First-principles data

Task: estimate the HSE06+D3 result for ScSb3Te6 [R-3m].
Answer: calculated minimum vertical gap between the valence and conduction bands 0.73 eV, mass per unit volume 6.53 g/cm3 and energy relative to competing phases 11 meV atom⁻¹